Q: What does PBEsol give for MgZnHgO3 [P2/m] (+2% uniaxial strain along [001]) (remark: doubtful)?
A: The ε∞ (isotropic average) is 6.293 and the n_avg (long-wavelength limit, mean over directions) is 2.509.

Task: estimate the HSE06 result for Cu2CdI4 [I-42m].
Answer: average volume per atom 34 Å³/atom

Task: estimate the PET-OMat-S (machine-learned potential) result for Al2InNP2 [#44].
Answer: E_form -0.5 eV/atom

Task: estimate the r2SCAN+D3(BJ) result for BeCdSeTe [#25] (+1% biaxial strain in the (100) plane).
Answer: strain energy 1.807 meV/atom and average in-plane stress (tensile positive) 1.142 GPa

Q: What does r2SCAN give for HfLu2MgO6 [#148]?
A: The electron band mass is 0.49 m_0.

Task: estimate the vdW-DF3-opt2 result for ScLa2 [I4/mmm] (remark: doubtful).
Answer: average vF 2.480 10⁵ m/s

Q: What does HSE06 give for BeCdHgSe3 [#8]?
A: The computed smallest direct gap is 1.441 eV.

Q: What does HSE06 give for In2Al2PAs3 [P-4m2] (+1% biaxial strain in the (110) plane)?
A: The strain along the (110) plane normal is -1.012 %.

Q: What does PBEsol give for TaNi2Ge3 [P4/mmm]?
A: The electronic DOS in a window of about ±0.4 eV centered on the Fermi energy is 0.582 states/eV per atom and the Γ-point frequency of the computational cell's topmost phonon branch is 226.2 cm^-1.

Task: estimate the PBEsol result for CaO4Zn3 [#38].
Answer: bulk modulus B0 111 GPa

Task: estimate the r2SCAN result for CaLaN4 [#5].
Answer: E_form -0.8 eV/atom

Task: estimate the HSE06 result for CaSe5Zn4 [#119].
Answer: computed E_gap 2.3 eV

Q: What does HSE06 give for InNi6V [#123]?
A: The computed E_gap is 0.0 eV.

Task: estimate the PBEsol+DMFT result for InOTi2 [#194].
Answer: highest long-lived on-site d-electron moment in the paramagnetic (PM) phase 0.241 μ_B, largest instantaneous d-electron local moment 1.631 μ_B and quasi-particle mass in units of the bare band mass 1.306

Q: What does r2SCAN give for O8Sn3Ti [#71]?
A: The Γ-point frequency of the computational cell's topmost phonon branch is 772.4 cm^-1 and the mixing enthalpy with respect to P42/mnm TiO2 and P42/mnm SnO2 is 24.09 meV/atom.

Task: estimate the r2SCAN result for BaCd2S3 [Immm].
Answer: average volume per atom 24 Å³/atom